Calculations on a fluorine interstitial (F_i) in Pd2Si (dipalladium silicide) in P-62m (in equilibrium with HF and H2 at 1 bar each, compound phases excluded) with RPBE on rescaled r2SCAN geometries (remark: not checked against measurements) yield a log₁₀ ceq (dissolved F atoms per host atom, T = 100 °C) of -28.7, a log₁₀ ceq (dissolved F atoms per host atom, T = 400 °C) of -18.0 and a log₁₀ ceq (dissolved F atoms per host atom, T = 800 °C) of -12.9.
Calculations on a fluorine interstitial (F_i) in Ni2Si (dinickel silicide) in Pnma (in equilibrium with HF and H2 at 1 bar each, compound phases excluded) with r2SCAN+rVV10 on rescaled r2SCAN geometries (remark: not checked against measurements) yield a log₁₀ ceq (dissolved F atoms per host atom, T = 100 °C) of -56.1, a log₁₀ ceq (dissolved F atoms per host atom, T = 400 °C) of -33.2 and a log₁₀ ceq (dissolved F atoms per host atom, T = 800 °C) of -22.5.
Calculations on a fluorine interstitial (F_i) in WN (tungsten mononitride) in Pm-3m (F_N plus the kicked-out N atom, p_HF = p_H2 = 1 bar, competing compounds not considered) with r2SCAN (remark: not checked against measurements; the lowest interstitial has a host atom off its site, which may take a high barrier to reach; in the undisturbed crystal it would dissolve less, bind to vacancies much more strongly and perhaps move faster) yield a log₁₀ ceq (dissolved F atoms per host atom, T = 100 °C) of -25.5, a log₁₀ ceq (dissolved F atoms per host atom, T = 400 °C) of -16.1 and a log₁₀ ceq (dissolved F atoms per host atom, T = 800 °C) of -11.6.
With r2SCAN+rVV10 on rescaled r2SCAN geometries, we obtain for a fluorine interstitial (F_i) in IrO2 (iridium dioxide) in P4_2/mnm (in equilibrium with F2 at 1 bar, compound phases excluded) (remark: not checked against measurements) a log₁₀ ceq (dissolved F atoms per host atom, T = 100 °C) of -27.7, a log₁₀ ceq (dissolved F atoms per host atom, T = 400 °C) of -17.3 and a log₁₀ ceq (dissolved F atoms per host atom, T = 800 °C) of -12.5.
Calculations on a fluorine interstitial (F_i) in W (wolfram) in Pm-3n (in equilibrium with F2 at 1 bar, compound phases excluded) with r2SCAN (remark: not checked against measurements) yield a log₁₀ ceq (dissolved F atoms per host atom, T = 100 °C) of -32.1, a log₁₀ ceq (dissolved F atoms per host atom, T = 400 °C) of -19.8 and a log₁₀ ceq (dissolved F atoms per host atom, T = 800 °C) of -14.0.
Calculations on a fluorine interstitial (F_i) in Ni (nickel) in Fm-3m (FM, p_HF = p_H2 = 1 bar, compound phases excluded) with PBEsol on rescaled RPBE geometries (remark: not checked against measurements) yield a log₁₀ ceq (dissolved F atoms per host atom, T = 100 °C) of -67.0, a log₁₀ ceq (dissolved F atoms per host atom, T = 400 °C) of -39.2 and a log₁₀ ceq (dissolved F atoms per host atom, T = 800 °C) of -26.2.
Calculations on interstitial F in TiN in Fm-3m (under 1 bar each of HF and H2, if no compound forms) with PBEsol on rescaled r2SCAN geometries (remark: not checked against measurements) yield a log₁₀ ceq (dissolved F atoms per host atom, T = 100 °C) of -79.7, a log₁₀ ceq (dissolved F atoms per host atom, T = 400 °C) of -46.5 and a log₁₀ ceq (dissolved F atoms per host atom, T = 800 °C) of -31.1.
With r2SCAN+rVV10 on rescaled r2SCAN geometries, we obtain for F at a vacancy trap site in Cu (copper) in Fm-3m (vacancies in thermal equilibrium, F2 partial pressure of 1 bar, neglecting compound formation) (remark: not checked against measurements; it has a very soft mode at the vacancy, so its vibrations are rough; beyond the dilute limit, so only a formal value) a log₁₀ ceq (dissolved F atoms per host atom, T = 100 °C) of 7.8, a log₁₀ ceq (dissolved F atoms per host atom, T = 400 °C) of 3.5 and a log₁₀ ceq (dissolved F atoms per host atom, T = 800 °C) of 1.6.